Simulation summary

At the HSE06 level, Cs2Na2SnSi11As10P2 (Pm) shows a calculated direct band gap of 1.99 eV.